r2SCAN+rVV10 run on TiZrTe4 (P2/m, monoclinic) finished: computed VBM–CBM gap = 0.00 eV
r2SCAN+rVV10 run on VIn5Hg2K8Te16 (I-4m2, tetragonal) finished: computed VBM–CBM gap = 0.64 eV
DFT (PBEsol) run on LiZrNbN3 (Cmcm) finished: computed VBM–CBM gap = 0.00 eV
hybrid DFT (HSE06) run on Ga2SbS2 (P3, trigonal) finished: computed VBM–CBM gap = 1.50 eV
hybrid DFT (HSE06) run on NbO5P (P4/n, tetragonal) finished: computed VBM–CBM gap = 4.91 eV
r2SCAN+rVV10 run on Al2MgSe4 (I-4, tetragonal) finished: computed VBM–CBM gap = 3.34 eV
DFT (r2SCAN) run on ZnTa3 (Pm-3n, cubic) finished: computed VBM–CBM gap = 0.00 eV
r2SCAN+rVV10 run on TlSbF6 (R-3, rhombohedral) finished: computed VBM–CBM gap = 4.72 eV
DFT (r2SCAN) run on Cu2Ti3O7 (P-1) finished: computed VBM–CBM gap = 1.34 eV
hybrid DFT (HSE06) run on Pr2O3 (Ia-3) (remark: 4f levels left out) finished: computed VBM–CBM gap = 5.03 eV; vs measured: Pr2O3 (phase not stated): band gap = 3.9 eV
r2SCANh run on PbBi3Ge5O18As (P1, triclinic) finished: computed VBM–CBM gap = 4.06 eV
r2SCAN+rVV10 run on V8Al6PdMgO32 (R3, rhombohedral) finished: computed VBM–CBM gap = 1.91 eV
G0W0 with spin-orbit coupling run on ZrGe8Si3Se24 (C2, monoclinic) finished: computed VBM–CBM gap = 2.34 eV
hybrid DFT (HSE06) run on AuAg24Sr7F48 (Cmm2, orthorhombic) finished: computed VBM–CBM gap = 0.28 eV
DFT (PBEsol) run on CdB14As4P12 (P-42m) finished: computed VBM–CBM gap = 0.35 eV
hybrid DFT (HSE06) run on Ta2Bi2PbO9 (Cmc21, orthorhombic) finished: computed VBM–CBM gap = 3.56 eV